Simulation summary

According to DFT-HSE06, Pb5GeSe6 (P-62m) (remark: doubtful: the cell and its end members may not have kept one structure) has a mixing enthalpy with respect to P63/mmc PbSe and P63/mmc GeSe of 14.45 meV atom⁻¹.
At the HSE12s level, PbGe2Se3 (Cmcm) (remark: doubtful: the cell and its end members may not have kept one structure) shows a mixing enthalpy with respect to P63/mmc PbSe and P63/mmc GeSe of 19.51 meV atom⁻¹.